Calculated properties

With LAK on r²SCAN geometries, we obtain for an O atom (neighbours Ga at 1.82 Å (which has 4 O), Ga at 1.87 Å (4 O), Ga at 2.00 Å (4 O); 2.47 Å from the defect) at an O vacancy holding one H (charge -1; as H on metal; the missing O was bonded to 1 In, 2 Ga and 1 Zn; nearest metals In at 1.6 Å, Ga at 2.0 Å, Ga at 2.1 Å, Zn at 2.7 Å and Ga at 3.5 Å) in amorphous In-Ga-Zn-O (In:Ga:Zn = 2:3:1) (remark: such values missed their lab check; a learned potential made the glass; it may ionize in a larger cell; metals trap two of the electrons, and in HSE06 such forms are almost never as stable as charge +1) a C_Q(¹⁷O) of 5.49 MHz and an asymmetry ηQ of the quadrupole coupling tensor of 0.76.